Simulation summary

Compound  Symmetry  System  experiment  Theory  Remark  Result
tetragonal strontium molybdate  -  +1.5% (001) biaxial strain  unstrained SrMoO4 (I41/a): refractive index 1.91 (at 589 nm)  PBEsol  -  lowest optical phonon at the zone centre (negative if imaginary) 95.86 cm⁻¹; mean electronic relative permittivity 3.707; long-wavelength refractive index (mean over directions) 1.925; birefringence (extraordinary less ordinary index) 0.003
Zn₄BaGe₂Si  #123  -  -  r²SCAN  -  density of states within about 0.2 eV of the Fermi level 0.228 states/eV per atom
ordered SrZn₁.₅Cd₀.₅GeSi  #5  -  -  r²SCAN  -  formation energy -0.35 eV per atom
CdRb₂F₄  #139  -  -  PBEsol  -  calculated smallest direct gap 4.808 eV
PdPt  #194  using the PtAu cell parameters  -  r²SCAN  -  resistivity from phonons at 300 K (in the basal plane) 19.34 μΩ cm; resistivity from phonons at 300 K (along c) 48.82 μΩ cm; electron-phonon coupling constant λ 0.710; electrons' mean free path at 300 K 2.986 nm
ordered Mg₀.₅Zn₀.₅O  #156  4/4 superlattice  -  PET-MAD-S 1.6 (machine-learned potential)  -  mean lattice thermal conductivity at 300 K 31.31 W/(m K); lattice thermal conductivity across the c axis at 300 K 39.98 W/(m K); lattice thermal conductivity along the c axis at 300 K 13.96 W/(m K); mean lattice thermal conductivity at 300 K with a single isotope of each element 34.19 W/(m K)
ordered Mg₀.₅Cd₀.₅S  #160  +0.75% (0001) biaxial strain  -  DD-PBE0  -  calculated band gap 3.24 eV
ordered MgS₀.₈Se₀.₂  #139  -  -  AM05  doubtful  electron effective mass 0.34 electron masses
SrPdCd4  P-6m2  -  -  SCAN+rVV10  -  formation energy -0.35 eV per atom
PdTiBa₂O₆  #225  -  -  BEEF-vdW  -  Poisson's ratio (Hill average) 0.249; longitudinal speed of sound in a polycrystal 6.267 km/s; transverse speed of sound in a polycrystal 3.624 km/s; elastic Debye temperature 504.9 K
Sr4Ir2Pt2CN3  Fmmm  -  -  MACE-MPA-0 (machine-learned potential)  -  shear modulus (Hill average) 34.33 GPa; Young's modulus (Hill average) 90.57 GPa; highest zone-centre vibration of the computed cell 865.8 cm⁻¹; Poisson's ratio (Hill average) 0.319; longitudinal speed of sound in a polycrystal 3.927 km/s; transverse speed of sound in a polycrystal 2.024 km/s
Sr6S5Se  C2/m  -  -  HSE06  -  calculated band gap 3.37 eV
NiTa₅  #10  -  -  HSE06  -  calculated band gap 0.00 eV
Pb₃GeS₃Se  #160  -  -  optB88-vdW  -  volume 25.8 Å³ per atom
CuPt₆Sb  #225  -  -  SG4  -  shear modulus (Hill average) 67.91 GPa; Young's modulus (Hill average) 186.6 GPa; elastic constant C11 312.2 GPa; elastic constant C12 212.7 GPa; elastic constant C44 83.63 GPa; Poisson's ratio (Hill average) 0.373
SnZrSr₂O₆  #6  -  -  PBEsol  -  lowest optical phonon at the zone centre (negative if imaginary) 55.09 cm⁻¹
ordered CdSe₀.₅Te₀.₅  #156  -  -  r²SCAN  -  formation energy -0.64 eV per atom
Ca2In2S5  P-3m1  -  -  rVV10  -  formation energy -1.41 eV per atom
Pt₅Cr  #123  -  -  PBEsol+DMFT  -  largest lasting moment of a d shell in the paramagnet 2.963 μB; largest instantaneous moment of a d shell 3.340 μB
ZnCdSi2Ge2O10  C2  -  -  PBEsol  -  mean electronic relative permittivity 3.814; long-wavelength refractive index (mean over directions) 1.953
ZnGa2SiN4  I-42m  on the lattice of ZnGa2GeN4  -  evGW0@PBEsol  -  calculated band gap 3.80 eV
ordered Hg₀.₂Zn₀.₈Se₀.₄Te₀.₆  #160  -  -  PET-MAD-S 1.6+D3(BJ) (machine-learned potential)  -  formation energy -0.56 eV per atom
B31 nickel monosilicide  -  ε = -3% along [001], all other strain components zero  unstrained NiSi (Pnma): resistivity 10.5 μΩ cm (298 K)  r²SCAN  -  phonon-limited resistivity at 300 K 8.5 μΩ cm
GaOF  #160  at 6 GPa  -  rVV10  -  volume 10.8 Å³ per atom